SrAg4Sb2 (R-3m) / r2SCAN+rVV10 / density 7.86 g/cm³ / energy above competing phases 16 meV/atom / cohesive energy 3.24 eV/atom / states at Fermi level 0.14 per eV per atom
TlGaO2 (R32) / r²SCAN / electron effective mass 0.63 m_e